compound, case, method, remark, shortest Mn-Al distance from the solute [Å], shortest Mn-Ta distance from the solute [Å], shortest Mn-Ni distance from the solute [Å], Bader charge of the Mn solute [e], Hirshfeld magnetic moment of the Mn solute [μB], Voronoi volume of the Mn solute [Å³]
Mn_Ni at the CSL interface between NiAl(110) and bcc Ta(110), "lowest-energy site, 1 solute atom per 0.70 nm², 2:3 coincidence of surface unit cells, 0° in-plane rotation, Ta strained by 0.1% and 0.1%", DFT-r2SCAN, "an idealized interface, with no sites tried inside the Ta", 2.54, 2.65, 2.85, -0.76, 2.91, 14.0